Computed values

m-zirconium oxide, Y–vacancy complex (Y_Zr–V_O), charge 0, spin 1/2, on the O site with 3 Zr at a mean 2.09 Å, about C1 symmetry, nucleus: Zr with 6 O at 2.04 to 2.26 Å, with the most spin | hybrid DFT (HSE06) (remark: hardly checked against measurements for such a metal; the orbital term is left out, and may be large; the isotropic part lacks core polarization) | ⁹¹Zr anisotropic hyperfine coupling constant b (A∥ = a + 2b) -15.2 MHz
HfZrO4 (HZO) [Pc], Al–W complex (Al_Zr–W_Hf), polar orthorhombic phase, Hf and Zr in alternate (001) planes, charge -3, spin 1, about C1 symmetry, nucleus: Zr with 7 O at 2.04 to 2.29 Å, 3.44 Å from the atom with the most spin | hybrid DFT (HSE06) (remark: hardly checked against measurements for such a metal; the isotropic part lacks core polarization) | ⁹¹Zr anisotropic hyperfine coupling constant b (A∥ = a + 2b) 0.42 MHz